[RPA@PBEsol//r2SCAN+rVV10] SiCl4 + clean bixbyite In2O3(111) system, coverage 0.56 × 10¹⁴ cm⁻², molecular state (remark: not checked against measurements; at best metastable, as a reacted form is lower in r2SCAN+rVV10): adsorption energy, negative when adsorption is favourable = -0.52 eV
[RPBE//rev-vdW-DF2] SiBrI3 adsorbed on Si-terminated t-WSi2(112) (remark: the same calculation in rev-vdW-DF2 missed its lab check; an adsorbate has partly split; some starts fell apart, so it may be short-lived): surface binding energy of the adsorbate, E_b (negative if bound) = -0.81 eV, formation energy relative to HBr(g), SiH4(g), HI(g) and H2(g) = -3.20 eV
[r2SCAN+rVV10] MeNH2 adsorbed on β-Si3N4(0001) with 6.0 NH2 and 6.0 NH per nm², coverage 0.67 × 10¹⁴ cm⁻², molecular state (remark: not checked against measurements): adsorption energy, negative when adsorption is favourable = -0.35 eV
[RPBE-D3//r2SCAN+rVV10] Ru(EtCp)2 adsorbed on bare monoclinic WO3(001), coverage 0.92 × 10¹⁴ cm⁻², molecular state (remark: not checked against measurements; the gap nearly closes, so it's sensitive to the cell and method): adsorption energy, negative when adsorption is favourable = -1.38 eV